Al [Fm-3m], Mn_Al–Mn_Al defect pair, supercell of 108 sites, antiferromagnetically aligned pair, relaxed distance 4.87 Å, unrelaxed 4.88 Å, 2 shared host neighbours / r2SCAN (remark: not checked against measurements) / energy of another magnetic state above this one (with parallel moments): 0.050 eV